1. β-Si3N4 (P63/m), Cr on Si's site, charge +1, spin 1/2, about Cs symmetry, nucleus: N with 2 Si at 1.76 Å and 1 Cr at 1.79 Å, 1.79 Å from the atom with the most spin: r2SCAN on HSE06 geometries (remark: in a test radical the isotropic part was over 25% off the all-electron value) ¹⁴N isotropic hyperfine coupling constant -1.98 MHz, ¹⁴N anisotropic hyperfine constant b (A∥ = a + 2b) 3.37 MHz
2. wurtzite GaN (P63mc), Si on Ga's site next to a vacancy of Ga, charge 0, spin 1, about C1 symmetry, nucleus: N with 3 Ga at 1.92 to 1.93 Å, with the most spin: HSE06 (remark: the ground state is unsure) ¹⁴N isotropic hyperfine coupling constant 18.2 MHz, ¹⁴N anisotropic hyperfine constant b (A∥ = a + 2b) 19.2 MHz, CQ(¹⁴N) 4.22 MHz, asymmetry parameter of the electric-field-gradient (EFG) tensor 0.04, Voronoi spin population of the atom 0.850 electrons, s-projected spin magnetization within the atom's PAW sphere 0.024 electrons
3. sinoite (Si2N2O), oxygen on the nitrogen site next to interstitial hydrogen, charge +1, spin 1/2, about C1 symmetry, nucleus: N with 3 Si at 1.69 to 1.75 Å, 2.53 Å from the atom with the most spin: PBEsol on HSE06 geometries (remark: this charge is never the stable one) ¹⁴N isotropic hyperfine coupling constant 7.00 MHz, ¹⁴N anisotropic hyperfine constant b (A∥ = a + 2b) 2.13 MHz, CQ(¹⁴N) -2.13 MHz, Voronoi spin population of the atom 0.037 electrons
4. aluminum nitride AlN, interstitial nitrogen, charge -2, spin 1/2, about Cs symmetry, nucleus: N with 4 Al at 1.88 to 1.91 Å, 5.12 Å from the atom with the most spin: r2SCAN on HSE06 geometries (remark: this charge is never the stable one; in a test radical the isotropic part was over 25% off the all-electron value) ¹⁴N isotropic hyperfine coupling constant 5.85 MHz, ¹⁴N anisotropic hyperfine constant b (A∥ = a + 2b) 0.97 MHz